tetragonal ordered Ga0.5Al0.5P (space group P-4m2, tetragonal), (001) in-plane biaxial strain of +2%, no out-of-plane cell relaxation by PBE -> lowest q = 0 optical phonon frequency ν_opt (minus sign if imaginary) 127.0 1/cm, average high-frequency dielectric constant 9.579, long-wavelength index of refraction (isotropic average) 3.095
monoclinic ordered In0.5Ga1.5O3 (space group Cm, monoclinic), (010) in-plane biaxial strain of -1% by SevenNet-l3i5 (machine-learned potential) -> energy relative to the unstrained structure 2.000 meV per atom, ⟨σ∥⟩ (tension positive) -2.717 GPa
monoclinic NbW2MoSi8 (space group P2/m, monoclinic) by PET-MAD-S 1.6 (machine-learned potential) (remark: without LO-TO splitting) -> maximum zone-center phonon frequency (no LO-TO splitting) 428 1/cm
Ba2ZrTiO6 (space group Fm-3m), -2.4% uniaxial strain along [001] by rigid-ion Morse (force field) -> energy relative to the unstrained structure 5.082 meV per atom, uniaxial tensile stress (negative in compression) -5.143 GPa